Crystal  Symmetry  Case  Theory  Result
2H-WTe2  P63/mmc  Ge substituting for Te, 1 in 16  r2SCAN+rVV10  unit-cell parameter a 3.553 Å; c 14.08 Å; average of the 3 shortest interatomic distances from the doping site 2.492 Å; lattice volume change on a per-atom basis -0.128 %
PdNiGe  P4/nmm  Au substituting for Pd, 25% Au  DFT (r2SCAN)  unit-cell parameter a 3.683 Å; c 6.138 Å; average of the 13 shortest interatomic distances from the doping site 2.871 Å; lattice volume change on a per-atom basis 2.809 %
W2Mo2STe7  P3m1  Sn substituting for W (next to 6 Te), 1 in 6  r2SCAN+rVV10  unit-cell parameter a 3.535 Å; c 27.90 Å; average of the 6 shortest interatomic distances from the doping site 2.924 Å; lattice volume change on a per-atom basis 2.323 %
MnCo4Ge6  I-42m  Sn substituting for Ge (4-fold site), 1 in 18  DFT (r2SCAN)  unit-cell parameter a 6.134 Å; c 8.567 Å; average of the 4 shortest interatomic distances from the doping site 2.429 Å; lattice volume change on a per-atom basis 1.667 %
Y₆MoO₁₂  R3̄  La_Y, 5.56% La substitution  hybrid DFT (HSE06)  unit-cell parameter a 9.761 Å; c 9.343 Å; average of the 7 shortest interatomic distances from the doping site 2.441 Å; lattice volume change on a per-atom basis 1.103 %
In₅Ga₂P₆As  R3m  -  DFT (r2SCAN)  unit-cell parameter a 4.104 Å; c 70.67 Å
Fe3Si  Fm-3m  Pd substituting for Fe (next to 8 Fe), 8.33% Pd  DFT-PBEsol  unit-cell parameter a 5.583 Å; average of the 8 shortest interatomic distances from the doping site 2.461 Å; lattice volume change on a per-atom basis 3.002 %
MgZn₂Se₂Te  Imm2  Ag_Mg, on 1 of 5 sublattice sites  hybrid DFT (HSE06)  unit-cell parameter a 4.080 Å; cell length b 12.73 Å; c 6.028 Å; average of the 4 shortest interatomic distances from the doping site 2.686 Å; lattice volume change on a per-atom basis -0.368 %
MgHfCu₄  F4̄3m  -  DFT (r2SCAN)  unit-cell parameter a 6.973 Å
TaOsSb  -  (110)-oriented film, thickness ≈ 13 Å, indices referred to the ordered cell  DFT-PBEsol  unit-cell parameter a 4.360 Å; cell length b 6.166 Å; average nearest-neighbor distance 2.606 Å; thickness between the outermost atoms 11.36 Å
InCrBF6  P1  -  DFT (r2SCAN)  unit-cell parameter a 4.808 Å; cell length b 5.528 Å; c 5.887 Å
MgZn₅S₃Te₃  P3m1  P_S (next to 4 Zn), on 1 of 9 sublattice sites  DFT (r2SCAN)  unit-cell parameter a 4.084 Å; c 20.32 Å; average of the 4 shortest interatomic distances from the doping site 2.333 Å; lattice volume change on a per-atom basis 0.012 %